A (1 0 1) slab of Rh3LaSi2 in Imma (top layer half a layer of Rh, then 2 Si) was studied in r²SCAN, where its specific surface energy equals 1.68 J/m^2. A (1 0 1) slab of B19 RhMo in Pmma (top layer Mo, then Rh) was studied in r²SCAN, where its specific surface energy equals 2.97 J/m^2. Within r²SCAN+rVV10, a (1 0 0) slab of CdHgSe2 in Pmn21 (top layer CdHgSe2, then CdHgSe2) is found to have a specific surface energy of 0.35 J/m^2. Within r²SCAN, the (001) surface of Fe5B6 in Cmmm (ending in half a plane of Fe2B4 over Fe3B2) is found to have a specific surface energy of 2.52 J/m^2. Within r²SCAN+rVV10, a (1 1 0) slab of HgTlAsS3 in Cmce (top layer Tl, then S and 2 S) is found to have a specific surface energy of 0.37 J/m^2. Within r²SCAN, a (0 1 0) slab of W3Ta in Cmcm (top layer W3Ta, then W3Ta) is found to have a specific surface energy of 3.37 J/m^2. A (0 1 0) slab of C8H8CoN4O2S2 in P21/c (top layer H, then H and C) was studied in r²SCAN+rVV10, where its specific surface energy equals 0.12 J/m^2. Within r²SCAN, a (1 0 1) slab of GaPdAgO4 in Imma (top layer half a layer of Ga, then Ag) is found to have a specific surface energy of 1.46 J/m^2. Within r²SCAN, a (10-11) slab of Ni4YB in P6/mmm (top layer half a layer of Y, then Ni) is found to have a specific surface energy of 2.16 J/m^2. A (1 1 0) slab of ZnSc3O in Pm-3m (top layer half a layer of Sc, then ScZnO) was studied in r²SCAN, where its specific surface energy equals 1.66 J/m^2. A (1 0 3) slab of Os2BaP2 in I4/mmm (top layer Os, then P) was studied in r²SCAN, where its specific surface energy equals 1.37 J/m^2. Within r²SCAN+rVV10, the (0001) surface of BiInTe2 in R-3m (ending in half a plane of In over Te) is found to have a specific surface energy of 0.35 J/m^2. A (1 0 1) slab of NaBC4O8 in Cmcm (top layer 2 O, then 2 O and 2 C) was studied in r²SCAN, where its specific surface energy equals 0.14 J/m^2. Within r²SCAN, a (1 0 0) slab of YSbF8 in P21/m (top layer F, then half a layer of F and Sb) is found to have a specific surface energy of 0.15 J/m^2. A (1 1 0) slab of PtRhMg2 in Fm-3m (top layer PtRhMg2, then PtRhMg2) was studied in r²SCAN, where its specific surface energy equals 1.68 J/m^2. A (0 1 0) slab of CaBa5Te6 in C2/m (top layer 2 Ba, then 2 Te) was studied in r²SCAN+rVV10, where its specific surface energy equals 0.65 J/m^2.